Formula	Symmetry	Case	Theory	Remark	Fe site-projected magnetic moment inside the PAW augmentation sphere, defect charge +2 [Bohr magnetons]	Fe site-projected magnetic moment inside the PAW augmentation sphere, defect charge +1 [Bohr magnetons]	Fe site-projected magnetic moment inside the PAW augmentation sphere, defect charge 0 [Bohr magnetons]	Fe site-projected magnetic moment inside the PAW augmentation sphere, defect charge -2 [Bohr magnetons]
monoclinic Al7BN8	Cm, #8	Fe_i center, chemically ordered alloy	DFT-r2SCAN	a lower state may be missing	3.21	2.65	2.10	2.10